Computed values

compound & symmetry & system & method & remark & substitution energy E$_{sub}$ [eV] \\
\hline
triclinic Sr$_{4}$Hf$_{3}$ZrO$_{12}$ & P-1 & P on the O site (site 6 of 6), 1 out of 24 & MACE-MPA-0 (machine-learned potential) & - & 7.3 \\
Pt2Si3 & P63/mmc & Pb substituting for Pt, 1 in 12 & OFR2 & doubtful: it includes the strain energy of another functional's geometry & 4.0 \\
trigonal InAl$_{5}$N$_{5}$As & P3m1 & C on the N site (site 1 of 5), 1 out of 15 & HSE & doubtful & 1.9 \\
tetragonal silver(I) chloride (AgCl) & P4$_{2}$/mnm & Cd on the Ag site, 1 out of 16 & HSE & doubtful: it includes the strain energy of another functional's geometry & 0.6 \\
tetragonal MgLa$_{3}$Al$_{2}$ & P4/mmm & Zn on the Al site, 1 out of 8 & r²SCAN & - & 0.1 \\
rhombohedral SrIrZn$_{2}$ & R3m & Pt on the Ir site, 1 out of 8 & GGA-PBEsol & - & -1.2 \\
hexagonal KCuS & P6$_{3}$/mmc & Ba on the K site, 1 out of 8 & GGA-PBEsol & - & -0.2 \\
monoclinic K$_{2}$SrCd$_{2}$O$_{4}$ & C2/m & Ba on the K site, 1 out of 6 & PET-OMat-S+D3(BJ) (machine-learned potential) & - & -1.8 \\